Task: estimate the r2SCAN-D4/SMD//B3LYP-D4 result for the H3PO4-induced splitting of the Si–N bond in a water-solvated silicon nitride cluster (Si(NH2)3-N(SiH3)2) (3 additional explicit water molecules, 1 M etchant, associative mechanism) (remark: this method missed its lab check; probably overstates the barrier, as another protonated group would leave first; ωB97M-V's Si-N barriers are far below those from measured etch rates).
Answer: ΔG‡ at 25 °C (maximum rise in G from the reactants or any prior minimum) 59.7 kJ mol⁻¹ and log10 of the reaction rate per bond in 1/s from the Eyring equation at 25 °C with 1 M etchant 2.3